Calculated properties

a regular C-C bond near the interface of SiO2 on the polar faces of 4H-SiC (model 4), 1.1 Å into the 4H-SiC from interface 1, the Si face, (0001), of 4H-SiC against SiO2, total charge 0, reaction: C-C + H2S → C-SH + H-C by r²SCAN (remark: one path at one site in one model; an end point may not be fully relaxed; the path dips below its end; not checked against measurements) => relative energy of the final state (zero: separated neutral site and H₂S gas molecule) 2.83 eV